First-principles data

Compound  Symmetry  System  Functional  Remark  Result
RuPt2CuAl2  P-4m2  -  r2SCAN+SOC  -  density of electronic states g(E) within roughly 0.4 eV on either side of the Fermi level 0.658 states/eV per atom
Zr8CN2  C2/m  -  SOGGA  doubtful: it includes the strain energy of another functional's geometry  formation enthalpy -0.9 eV per atom
Ta3W2N5  Amm2  neutral N vacancy defect (site 3 of 5), 50-atom simulation cell, with respect to the elemental phases  HSE06  doubtful: it includes the strain energy of another functional's geometry  defect formation energy 2.4 eV
TlCdSbCl6 (11-20)  P312  6.8 Å thin film  HSEsol  -  calculated electronic band gap 4.5 eV
Sc3AsTe3  P21/m  Sb dopant on an As site, on 1 of 4 sublattice sites  HSE06  -  substitutional energy 1.0 eV
In4GaAlSb6  C2  Sn dopant on an In site (site 1 of 4), on 1 of 12 sublattice sites  PBEsol  -  density of electronic states g(E) within roughly 0.4 eV on either side of the Fermi level 0.408 states/eV per atom
V2ZnN (10-10)  P63/mmc  12.4 Å thin film  BEEF-vdW  -  density of electronic states g(E) within roughly 0.2 eV on either side of the Fermi level 0.656 states/eV per atom
MgPtIn (110)  F-43m  8.9 Å thin film  HSE06  -  calculated electronic band gap 0.0 eV
TiCu2  P6/mmm  -  PBEsol  -  formation enthalpy -0.1 eV per atom
Ca2Pt4AgGa3  P-4m2  Zn dopant on a Ga site (5-fold site), on 1 of 12 sublattice sites  r2SCAN+SOC  -  density of electronic states g(E) within roughly 0.4 eV on either side of the Fermi level 0.350 states/eV per atom
V2Ir9Zn  P4/mmm  Ga dopant on a Zn site, on 1 of 4 sublattice sites  r2SCAN+SOC  -  density of electronic states g(E) within roughly 0.4 eV on either side of the Fermi level 0.720 states/eV per atom
Mn4BeSn7  Imm2  dopants far apart  r²SCAN  doubtful  net spin magnetic moment per cell 27.45 Bohr magnetons
Sr3Cr2O8 (100)  C2  12.9 Å thin film  HSE06  doubtful: the run may have ended in a false, metastable or unconverged electronic or spin state  vacuum work function 4.4 eV
TiMoSiGe  Pmm2  As substituting for Ge, 1 in 8  r2SCAN+SOC  -  density of electronic states g(E) within roughly 0.4 eV on either side of the Fermi level 0.587 states/eV per atom
NbW3S3Se5  Pm  N substituting for S (site 2 of 3), 1 in 6  mTASK  -  density of electronic states g(E) within roughly 0.4 eV on either side of the Fermi level 0.254 states/eV per atom
MgZn3Se3Te  R3m  -  PBEsol  -  calculated max. energy gap near EF 0.684 eV; calculated ε(lowest unoccupied) − ε(highest occupied) 0.684 eV